{"formula": "non-crystalline HfO2 with 6.7 F atoms per square nanometre", "case": "reaction Hf* + 4 F* + H(Me2amd)(g) → Hf vacancy + HfF3(Me2amd)(g) + HF(g) (Me2amd = N,N'-dimethylacetamidinate) at a top Hf atom (originally bonded to 5 F and 1 O), in-plane supercell area: 1.19 nm2", "xc": "r2SCAN+rVV10", "remark": "this method missed its lab check on which materials etch; one patch of a glass that a learned potential made; the surface is metastable, as it has a lower form", "overall reaction energy, normalized per atom removed [eV]": 4.51}
{"formula": "the aqueous equilibrium C7H5O3⁻ ⇌ C7H4O3²⁻ + H⁺", "case": "ligand, in any protonation state: salicylate", "xc": "PBE0-D3(BJ)/SMD//B3LYP-D4 with no outer waters and a literature proton hydration energy", "remark": "the same calculation in ωB97M-V/SMD missed its lab check; the method's mean absolute error on like measurements is 3.8 log units", "dissociation constant (pKa, 25 °C)": 23.1}
{"formula": "atomic oxygen adsorbate on unpassivated Cu2O(111)", "case": "at an adsorbate coverage of 0.81 per square nanometre", "xc": "r2SCAN+rVV10", "remark": "the gap nearly closes, so it's sensitive to the cell and method; the surface is metastable, as it has a lower form; a bond of the surface opens", "Bader charge on the adsorbate (net, positive for electron loss) [e]": -1.00, "adsorption-induced vacuum level shift [eV]": 0.24, "absolute Hirshfeld spin moment of the adsorbate [μB]": 0.22}
{"formula": "wurtzite GaN with Zn on 8.33% of the cation sites and Ta on 4.17% of the cation sites", "case": "stress-free, one quasi-random Ga42Zn4Ta2N48 cell", "xc": "r²SCAN", "remark": "not checked against measurements", "longitudinal sound velocity v33^D [km s⁻¹]": 7.67}
{"formula": "α-Al2O3", "sg": "R-3c", "case": "C on O's site, charge +3, C1 symmetry, local vibrational mode: the 2nd highest of 2, an asymmetric O-C-O stretch", "xc": "RPBE at r2SCAN's lattice", "remark": "its lab check passed, but had no case like this; may lie within the host's longitudinal optical band", "harmonic frequency ω [1/cm]": 909}
{"formula": "bare Co(0001) surface", "case": "reaction Hf(NMe2)4 → C8H23HfN4* + H* (by C-H scission; Hf(NMe2)4 = tetrakis(dimethylamido)hafnium) at a full inhibitor layer of acetylacetone (enol) (bound by Hacac → C5H7O2* + ½ H2; 2.7 per nm²), A = 1.47 nm², P = 10 Pa", "xc": "transition-state theory on r2SCAN+rVV10", "remark": "not checked against measurements; a product has no bond to the surface, and might desorb; from a constrained structure, not a true saddle; the inhibitors move aside, over an unknown barrier; with estimated vibrations", "log10 of the reverse rate constant in s⁻¹ at 250 °C": 5.5}
{"formula": "gaseous Zr(CH3O)F3", "xc": "ωB97X-D3(BJ)", "molecular dipole moment [D]": 3.12}
{"formula": "gas-phase dissociative electron attachment e⁻ + SeH(OiPr) → SeH⁻ + OiPr", "xc": "B2GP-PLYP-D3(BJ)//ωB97X-D3(BJ)", "remark": "not checked against measurements", "Eth (thermochemical, 0 K) [eV]": 0.14}
{"formula": "AbA BcB CaC AbA BcB CaC AbA BcB-stacked 8-layer MoS2", "case": "stacking order: bottom → top, anions: uppercase", "xc": "HSE06 on r2SCAN+rVV10 geometries", "remark": "not checked against measurements", "site-averaged electrostatic potential difference φ_8 − φ_7 (layers indexed bottom to top) [mV]": -57.8}
{"formula": "bare C54-TiSi2(001)", "case": "etch step SF6(g) → 3 F (each on 1 Ti) + SF3 (on 1 Si) (SF6 breaking its S-F bond), in-plane supercell area: 1.57 nm2", "xc": "RPBE//r2SCAN+rVV10", "remark": "not checked against measurements; the surface is metastable, as it has a lower form", "energy of the product relative to the separated reactants [eV]": -6.13}
{"formula": "La2Li2Ge3", "sg": "Cmcm", "case": "r²SCAN geometry, a < c < b setting", "xc": "PBEsol", "resistivity–mean free path product for transport along a, constant-λ approximation [×10⁻¹⁶ Ω m²]": 52.2, "(ρ₀λ)_b, constant mean free path [×10⁻¹⁶ Ω m²]": 137, "c-axis ρ₀λ figure of merit in the constant-mean-free-path approximation [×10⁻¹⁶ Ω m²]": 54.5, "resistivity scaling figure of merit ρλ (constant-λ approximation, from orientation-averaged σ) [×10⁻¹⁶ Ω m²]": 66.9}
{"formula": "cyclo[CH(Si)CHCHCHCH] on the Si termination of tetragonal MoSi2(112)", "xc": "optB88-vdW//rev-vdW-DF2", "remark": "the same calculation in rev-vdW-DF2 missed its lab check", "energy of formation from SiH4(g), CH4(g) and H2(g) [eV]": 4.98}
{"formula": "3C-silicon carbide", "case": "Ge substitutional on Si, electrically neutral, 1x10^20 defects/cc", "xc": "r2SCAN + T-matrix and Boltzmann transport", "remark": "this method missed its lab check; may not be converged in the phonon mesh", "lattice thermal conductivity κL at room temperature in the mass-only approximation for defect scattering [W/(m K)]": 269, "lattice thermal conductivity κL at room temperature including only the force-constant perturbation of the defect [W/(m K)]": 478}
{"formula": "the gas-phase reaction MoOBr3 → MoBr3 + O", "xc": "PBE0-D3(BJ)", "remark": "not checked against measurements", "ΔH_rxn at 298 K [kJ mol⁻¹]": 571.7, "ΔrS(298 K, 1 bar) [J/(mol K)]": 131}
{"formula": "dissociation of adsorbed SiBr2I into SiBr2* and I* on Si-terminated TaSi2(10-12)", "xc": "rev-vdW-DF2", "remark": "this method missed its lab check", "activation energy from the adsorbed reactant [eV]": 0.08}
{"formula": "amorphous Si3N4 with 4.3 NH2 and 4.3 NH per nm²", "case": "Mo(CO)6 adsorbed on a full inhibitor layer of hexafluoroacetylacetone (enol) (bound by Hhfac + NH2* → C5HO2F6* + NH3; 1.7 per nm²), less one molecule per cell,, 1.16 nm² cell, gas at 10 Pa", "xc": "transition-state theory on ωB97M-V//r2SCAN+rVV10", "remark": "not checked against measurements; one patch of a glass that a learned potential made; the slab has a lower form; with estimated vibrations", "log10 θ_mol,eq (fractional, non-reactive) at 250 °C": -5.7}
{"formula": "dissociative electron ionisation of an isolated SiF(OH) molecule into SiF⁺, neutral OH and 2 outgoing electrons", "xc": "r2SCAN-D4//ωB97X-D3(BJ)", "remark": "not checked against measurements", "Eth (thermochemical, 0 K) [eV]": 12.92}
{"formula": "elementary step CH3CHCH2* → CH2CHCH2* + H* on O-covered Ir(211) with 3.7 preadsorbed O atoms per nm²", "case": "periodic surface cell of 1.09 square nanometres", "xc": "RPBE//rev-vdW-DF2", "remark": "the barrier may be too high, as the path starts above the reactants' lowest state; any barrier to entering the layer is left out", "Ea,app (from the gas-phase reactant) [eV]": 0.24}
{"formula": "potassium hexaboride", "sg": "Pm-3m", "case": "DFT-r2SCAN optimised crystal structure", "xc": "LAK + Boltzmann transport with a constant mean free path", "remark": "not checked against measurements", "orbital contribution to the transverse MR ratio (3-axis avg., B·λ = 100 T·nm) [%]": 0.24, "orbital contribution to the transverse MR ratio (3-axis avg., B·λ = 1000 T·nm) [%]": 13, "orbital LMR at B × MFP = 100 T nm (mean of three axes) [%]": 0.12, "orbital LMR at B × MFP = 1000 T nm (mean of three axes) [%]": 2.9}
{"formula": "OH-covered SiO2 (0001) surface (α-quartz model) with 9.7 silanediol-type hydroxyls per nm², counted as OH", "case": "etch step (*O)Si(OH)3 + HCOOH(g) → *OH + Si(OCHO)(OH)3(g) (HCOOH breaking the last Si-O back bond; once the site has reacted with 1 H2O), in-plane supercell area: 1.44 nm2", "xc": "transition-state theory on ωB97M-V//r2SCAN+rVV10 with a CCSD(T) cluster correction", "remark": "r2SCAN+rVV10 missed its lab check on barriers", "common logarithm of the reaction frequency per free site in s⁻¹ at 25 °C, gas supplied at 1 Torr": -26.5, "common logarithm of the reaction frequency per free site in s⁻¹ at 250 °C, gas supplied at 1 Torr": -15.3, "common logarithm of the reaction frequency per free site in s⁻¹ at 600 °C, gas supplied at 1 Torr": -9.2, "common logarithm of the elementary-step rate constant in s⁻¹ at 25 °C, referenced to the adsorbed state": -25.6, "common logarithm of the elementary-step rate constant in s⁻¹ at 250 °C, referenced to the adsorbed state": -9.9, "common logarithm of the elementary-step rate constant in s⁻¹ at 600 °C, referenced to the adsorbed state": -1.5}
{"formula": "the reaction NiCp2* + O* → Ni(cyclo[CCHCHCHCH])(Cp)* + OH* on Ni(111)", "xc": "r2SCAN+rVV10//rev-vdW-DF2", "remark": "the same calculation in rev-vdW-DF2 missed its lab check", "barrier height from the separately adsorbed reactants [eV]": 1.09}
{"formula": "NaGe6As6", "sg": "C2/m", "case": "structure optimized with r2SCAN, axes chosen so that a > c > b", "xc": "HSE06 + Boltzmann transport with a constant mean free path", "remark": "not checked against measurements", "orbital contribution to the transverse MR ratio (3-axis avg., B·λ = 100 T·nm) [%]": 2.1, "orbital contribution to the transverse MR ratio (3-axis avg., B·λ = 1000 T·nm) [%]": 60, "orbital LMR at B × MFP = 100 T nm (mean of three axes) [%]": 1.0, "orbital LMR at B × MFP = 1000 T nm (mean of three axes) [%]": 22}
{"formula": "silver", "sg": "Fm-3m", "case": "free-standing wire, 0.57 nm across and running along [100],, 6 atoms in one repeat length", "xc": "r²SCAN", "remark": "this method missed its lab check on elements' work functions; may not be converged in k-points", "work function [eV]": 3.99}
{"formula": "(OH + H)/Si(100)-(2×1) (one pair per dimer, all OH on one side of the row)", "case": "surface Si atom (bonded to H and 2 Si, and to C of the adsorbate; 1.4 Å below the adsorbate-free surface's top heavy atom) beside reacted CF3COOH (inserted into a surface Si-Si bond), surface concentration Γ = 0.85 nm⁻²", "xc": "r2SCAN on r2SCAN+rVV10 geometries", "remark": "other products may be lower", "Bader atomic charge q(Si) in the electronic ground state [e]": 1.17, "Bader charge on core-ionised Si, counting the hole's positive charge [e]": -0.02}
{"formula": "gaseous SiF3(OMe)", "case": "name: trifluoro(methoxy)silane", "xc": "binary-encounter-Bethe (BEB) theory on Hartree-Fock orbitals with an ωB97M-V threshold", "remark": "not checked against measurements", "peak value of the total electron ionisation cross-section Q_ion [Å²]": 8.54, "incident electron energy at maximum ionization cross section [eV]": 108}
{"formula": "initially clean NiAl(110) after adsorption of 1.1 Br atoms per nm²", "case": "in-plane supercell area: 0.92 nm2", "xc": "r2SCAN+rVV10", "mean Bader charge (added Br bonded to 1 Al and 2 Ni) [e]": -0.62, "mean Br-Ni bond length (added Br bonded to 1 Al and 2 Ni) [Å]": 2.539, "mean Br-Al bond length (added Br bonded to 1 Al and 2 Ni) [Å]": 2.538}
{"formula": "Hf0.5Zr0.5O2 in the polar orthorhombic phase (space group Pca2_1, No. 29) with uncompensated V_O on 3.12% of O sites", "case": "(111) film with εxx = εyy = -2% in the film plane, one quasirandom Hf16Zr16O62 supercell, monodomain, index 1 for the long axis, index 3 for the polarization direction relative to fluorite", "xc": "PBEsol", "remark": "not checked against measurements", "33 component of the piezoelectric stress tensor e [C/m²]": -2.27, "31 component of the piezoelectric stress tensor e [C/m²]": -1.10, "32 component of the piezoelectric stress tensor e [C/m²]": -1.63, "15 component of the piezoelectric stress tensor e [C/m²]": -0.16, "24 component of the piezoelectric stress tensor e [C/m²]": 0.75}
{"formula": "amorphous mixed oxide of indium, gallium and zinc in the atomic proportions 1:1:2", "case": "O atom (bonded to 1 In, 1 Ga and 1 Zn at 1.88 to 2.15 Å), undefected host, quenched structure no. 3", "xc": "r2SCAN with semicore states", "remark": "such values missed their lab check; a learned potential made the glass", "¹⁷O C_Q [MHz]": 3.91}
{"formula": "w-GaN:Sc with Sc at 50% of cation sites", "case": "(0001) layer under equibiaxial strain of -2%, one Ga24Sc24N48 special quasi-random cell, domain-wall-free polarity inversion through the h-BN-like layered structure", "xc": "LDA", "remark": "not checked against measurements", "transition-state energy for polarization switching, relative to the initial polar state [meV per formula unit]": 264.8, "ΔE(reversed − initial), same dopant site occupancy [meV per formula unit]": 1.0}
{"formula": "a-InGaZnO4 model prepared by cooling at 3 K/ps", "case": "Zn atom (neighbours O at 1.92, 1.94 and 1.95 Å; nearest metal Ga at 2.89 Å; 1.7 Å from the defect) at an O vacancy (charge +1; the missing O was bonded to 2 Ga and 1 Zn; nearest metals Ga at 1.6 Å, Zn at 1.7 Å, Ga at 2.1 Å, Zn at 3.6 Å and Zn at 3.6 Å)", "xc": "HSE06 on r2SCAN geometries", "remark": "not checked against measurements; a learned potential made the glass; the isotropic part lacks core polarization; this form is never the stable one in HSE06", "⁶⁷Zn isotropic hyperfine parameter A_iso [MHz]": 130, "smallest-magnitude ⁶⁷Zn A-tensor principal component [MHz]": 121, "⁶⁷Zn HFC tensor principal value of intermediate magnitude [MHz]": 123, "⁶⁷Zn hyperfine principal value (largest in magnitude) [MHz]": 147}
{"formula": "gaseous CoHF2", "case": "name: difluorohydridocobalt", "xc": "B2GP-PLYP-D3(BJ)//ωB97X-D3(BJ)", "remark": "not checked against measurements; spin-contaminated", "vertical IP [eV]": 11.32, "adiabatic ionisation potential (AIP) for forming the rearranged cation [eV]": 7.71, "vertical electron affinity (VEA) [eV]": 2.03, "adiabatic electron affinity Eea [eV]": 3.15}
{"formula": "gas-phase reaction AlH2Cl → AlH + HCl", "xc": "transition-state theory on ωB97M-V//PBE0-D3(BJ) with Lindemann falloff", "remark": "this method missed its lab check on main-group rates", "log10 of the pressure-dependent rate constant in s⁻¹ at 300 °C and 100 Pa of N2": -15.7}